DFT results

Calculations on TaNb₂O₆(100) (space group P4₂/mnm, No. 136) with r²SCAN (remark: perhaps lowered by a distortion) yield a surface formation energy of 1.17 J/m².
With r2SCAN+rVV10, we obtain for Li₃Ga₃SiTe₄Se₄(101) (space group P2, No. 3) a surface formation energy of 0.56 J/m².
Calculations on Zn₃BeS₄(112̄0) (space group R3m, No. 160) with r²SCAN yield a surface formation energy of 0.49 J/m².
With r2SCAN+rVV10, we obtain for Be₂ReO(OH)N₂(010) (space group Pmn2₁, No. 31) a surface formation energy of 0.80 J/m².
With r2SCAN+rVV10, we obtain for cristobalite-like GeSe₂(101) (space group I4̄2d, No. 122) a surface formation energy of 0.55 J/m².
With r²SCAN, we obtain for the (010) surface of CaLaLuHfO6 (space group Pc) a surface formation energy of 1.27 J/m².
With r²SCAN, we obtain for the (110) surface of jeppeite (K2Ti6O13) (space group C2/m) a surface formation energy of 0.80 J/m².
With r2SCAN+rVV10, we obtain for Mg₄ON₂(101̄1) (space group R3m, No. 160) (remark: may be polar) a surface formation energy of 1.44 J/m².
With r²SCAN, we obtain for the (11-2) surface of LiCaMgSiN3 (space group C2/m) a surface formation energy of 1.23 J/m².
Calculations on Zn₁₆S₁₅(110) (space group I4̄3m, No. 217) with r²SCAN yield a surface formation energy of 0.47 J/m².
Calculations on Zr₃CuN(130) (space group Cmcm, No. 63) with r²SCAN yield a surface formation energy of 1.83 J/m².
With r²SCAN, we obtain for the (010) surface of Li3Ti3V5Co8Si8 (space group Pmm2) (no spin) (remark: may be polar) a surface formation energy of 2.45 J/m².
With r²SCAN, we obtain for the (221) surface of Ta3O2 (space group P4/mmm) a surface formation energy of 1.98 J/m².
With r²SCAN, we obtain for MgPtCd(331) (space group F4̄3m, No. 216) a surface formation energy of 0.90 J/m².
Calculations on the (0001) surface of Mg2Cu3Be (space group P63/mmc) with PBEsol yield a surface formation energy of 1.58 J/m².
Calculations on the (0001) surface of Y5Ge3C (space group P63/mcm) with PBEsol yield a surface formation energy of 1.11 J/m².
With r2SCAN+rVV10, we obtain for the (100) surface of HgBe2Te3 (space group Imm2) a surface formation energy of 0.40 J/m².
With r2SCAN+rVV10, we obtain for KBa₃Zr₃O₈F₃(001) (space group P4/nmm, No. 129) a surface formation energy of 0.30 J/m².
Calculations on Ni₁₁Ge₃Se₂(001) (space group I4/mmm, No. 139) with r2SCAN+rVV10 yield a surface formation energy of 0.25 J/m².
Calculations on LaPt₃Au₂(101̄1) (space group R3m, No. 160) with LDA yield a surface formation energy of 1.63 J/m².
Calculations on Sn₆As₄OS(210) (space group Pm, No. 6) with r²SCAN yield a surface formation energy of 0.37 J/m².
With r²SCAN, we obtain for the (311) surface of Ti2RuOs (space group Fm-3m) a surface formation energy of 3.29 J/m².
With r2SCAN+D4, we obtain for BiGeSe₂I(112̄0) (space group P6₃mc, No. 186) a surface formation energy of 0.31 J/m².
Calculations on Cs₆Pb₅GaBr₁₈(014) (space group P1̄, No. 2) with r2SCAN+rVV10 yield a surface formation energy of 0.23 J/m².
With r2SCAN+rVV10, we obtain for NaAcTe₂(0001) (space group R3̄m, No. 166) (remark: may be polar) a surface formation energy of 0.86 J/m².
With LDA, we obtain for Zr₂Mo₃C₅(202̄1) (space group P6̄m2, No. 187) a surface formation energy of 3.14 J/m².
Calculations on Cu₂ZnSiTe₂Se₂(210) (space group C2, No. 5) with r²SCAN yield a surface formation energy of 0.41 J/m².
With r²SCAN, we obtain for MgZrNi₄(331) (space group F4̄3m, No. 216) (no spin) a surface formation energy of 2.19 J/m².
Calculations on AcF₃(0001) (space group P6₃/mmc, No. 194) with r²SCAN yield a surface formation energy of 0.61 J/m².
Calculations on CuInZrSe₃(010) (space group Cmcm, No. 63) (another cut) with r2SCAN+rVV10 (remark: may be polar) yield a surface formation energy of 0.51 J/m².
Calculations on Ac₃BeN₃(001) (space group P4/mmm, No. 123) with r²SCAN yield a surface formation energy of 0.72 J/m².
Calculations on the (121) surface of perovskite SrIrO3 (space group Pnma) with r²SCAN yield a surface formation energy of 1.30 J/m².